Task: estimate the r2SCAN+rVV10 result for a substrate-free film of 8 cation planes cut parallel to (100) from a halite-type MgO crystal (Fm-3m) (2×2 cell, with 4 HF taken up on each face per 35 Å² cell) (remark: not checked against measurements).
Answer: avg. M–OH bond length (surface OH, bound to 4 cations) 2.12 Å and ⟨q_Bader⟩ of μ_4-OH at the surface -0.85 e